Computed values

Within r2SCAN with half a core hole, an O atom (neighbours Ga at 1.89 Å (which has 4 O), Ga at 1.91 Å (4 O), Ga at 2.01 Å (5 O); 1.68 Å from the defect) at an O vacancy (charge +2; the missing O was bonded to 3 Ga; nearest metals Ga at 1.6 Å, Ga at 2.0 Å, Ga at 2.1 Å, Ga at 3.6 Å and Ga at 3.6 Å) in glassy Ga2O3 (convolved with a 1 eV broadening function, energies calibrated on the observed peak of ZnO) (remark: not checked against measurements; a learned potential made the glass; includes a lasting rearrangement of the glass) is found to have an O K-edge XAS peak cross-section (1st of 3 peaks) of 1.36 Mb, a σ_peak (O K-edge, 2nd of 3 peaks) of 0.64 Mb and an O K-edge XAS peak height (absolute cross section, 3rd of 3 peaks) of 0.45 Mb.
Within r2SCAN with half a core hole, an O atom (neighbours Ga at 1.88 Å (which has 4 O), Zn at 1.95 Å (4 O), Zn at 1.99 Å (4 O), Zn at 2.01 Å (5 O)) in amorphous Ga-Zn oxide (Ga:Zn = 1:5) (defect-free, quenched sample 3, 1 eV broadening, energy scale calibrated to ZnO's measured peak) (remark: not checked against measurements; a learned potential made the glass) is found to have an O K-edge XAS peak cross-section (1st of 4 peaks) of 0.89 Mb, a σ_peak (O K-edge, 2nd of 4 peaks) of 1.10 Mb, an O K-edge XAS peak height (absolute cross section, 3rd of 4 peaks) of 0.97 Mb and a photoabsorption cross-section σ at O K-edge peak 4 of 4 of 0.66 Mb.
An O atom (neighbours In at 2.06 Å (which has 5 O), In at 2.07 Å (5 O), In at 2.08 Å (6 O); 2.41 Å from the defect) at an O vacancy (charge +2; the missing O was bonded to 4 In; nearest metals In at 2.4 Å, In at 2.4 Å, In at 2.6 Å, In at 2.7 Å and Ga at 3.3 Å) in amorphous phase of In-Ga-Zn-O with 3:2:1 cation stoichiometry (convolved with a 1 eV broadening function, energies calibrated on the observed peak of ZnO) was studied in r2SCAN with a full core hole (remark: not checked against measurements; a learned potential made the glass; includes a lasting rearrangement of the glass), where its O K-edge XAS peak cross-section (1st of 3 peaks) equals 1.04 Mb, its σ_peak (O K-edge, 2nd of 3 peaks) equals 0.82 Mb and its O K-edge XAS peak height (absolute cross section, 3rd of 3 peaks) equals 0.35 Mb.
Within r2SCAN with a full core hole, an O atom (of a hydroxyl; neighbours Ga at 1.98 Å (which has 5 O), Zn at 2.08 Å (5 O), Zn at 2.25 Å (5 O); H at 0.983 Å; 0.98 Å from the defect) at interstitial H (charge +1; as a hydroxyl; nearest metals Zn at 2.5 Å, Ga at 2.5 Å, Zn at 2.5 Å, Zn at 2.6 Å and Ga at 2.8 Å) in amorphous Ga-Zn oxide (Ga:Zn = 1:1) (1 eV broadening, energy scale calibrated to ZnO's measured peak) (remark: not checked against measurements; a learned potential made the glass; includes a lasting rearrangement of the glass) is found to have an O K-edge XAS peak cross-section (1st of 2 peaks) of 1.22 Mb and a σ_peak (O K-edge, 2nd of 2 peaks) of 1.01 Mb.
Within LAK with a full core hole on r2SCAN geometries, an O atom (neighbours Ga at 1.84 Å (which has 4 O), Ga at 1.86 Å (4 O), In at 2.16 Å (5 O); 3.61 Å from the defect) at an O vacancy (charge +2; the missing O was bonded to 1 In and 2 Ga; nearest metals Ga at 1.8 Å, In at 1.9 Å, Ga at 2.9 Å, Ga at 3.2 Å and In at 3.7 Å) in In-Ga-O in the amorphous phase (In:Ga at. ratio 1:1) (convolved with a 1 eV broadening function, energies calibrated on the observed peak of ZnO) (remark: not checked against measurements; a learned potential made the glass) is found to have an O K-edge XAS peak cross-section (1st of 3 peaks) of 1.22 Mb, a σ_peak (O K-edge, 2nd of 3 peaks) of 0.68 Mb and an O K-edge XAS peak height (absolute cross section, 3rd of 3 peaks) of 0.44 Mb.
Within r2SCAN with half a core hole, an O atom (neighbours Ga at 1.83 Å (which has 4 O), Ga at 1.92 Å (5 O), Ga at 2.05 Å (5 O)) in amorphous Ga-Zn oxide (Ga:Zn = 5:1) (defect-free, quenched sample 6, 1 eV broadening, energy scale calibrated to ZnO's measured peak) (remark: not checked against measurements; a learned potential made the glass) is found to have an O K-edge XAS peak cross-section (1st of 3 peaks) of 1.32 Mb, a σ_peak (O K-edge, 2nd of 3 peaks) of 0.68 Mb and an O K-edge XAS peak height (absolute cross section, 3rd of 3 peaks) of 0.66 Mb.
Within r2SCAN with half a core hole, an O atom (neighbours Zn at 1.94 Å (which has 4 O), In at 2.15 Å (6 O), Zn at 2.21 Å (5 O), In at 2.23 Å (5 O)) in In-Zn-O in the amorphous phase (In:Zn at. ratio 2:1) (quenched structure 4, no defects, broadening of 1 eV, energy axis shifted so the ZnO peak matches experiment) (remark: not checked against measurements; a learned potential made the glass) is found to have an O K-edge XAS peak cross-section (1st of 4 peaks) of 1.05 Mb, a σ_peak (O K-edge, 2nd of 4 peaks) of 0.70 Mb, an O K-edge XAS peak height (absolute cross section, 3rd of 4 peaks) of 0.86 Mb and a photoabsorption cross-section σ at O K-edge peak 4 of 4 of 0.65 Mb.
Within r2SCAN with a full core hole, an O atom (neighbours Zn at 1.97 Å (which has 4 O), Zn at 1.99 Å (4 O), In at 2.14 Å (6 O), In at 2.21 Å (5 O)) in amorphous In-Ga-Zn oxide (In:Ga:Zn = 3:1:2) (defect-free, quenched sample 5, 1 eV broadening, energy scale calibrated to ZnO's measured peak) (remark: not checked against measurements; a learned potential made the glass) is found to have an O K-edge XAS peak cross-section (1st of 2 peaks) of 1.22 Mb and a σ_peak (O K-edge, 2nd of 2 peaks) of 0.87 Mb.